DFT results

r2SCAN+rVV10 predicts that a Fm3̄m TbN(100)/R3̄c Al₂O₃(011̄2) stack has an interface separation energy of 3.04 J/m², a shortest interfacial contact distance of 2.05 Å and an interface dipole (ID) of -1.46 eV.